Q: What does HSE06 give for the neutral Te_Sn defect in CdSn2Te3 (I4/mmm) (30-atom cell)?
A: The electronic density of states near the Fermi level (within about 0.4 eV) is 0.155 states/eV per atom.

Task: estimate the r²SCAN result for the neutral Va_Sn defect (site 3 of 3) in Ag3CuLa2Sn4 (P-4m2) (30-atom cell).
Answer: electronic density of states near the Fermi level (within about 0.4 eV) 0.403 states/eV per atom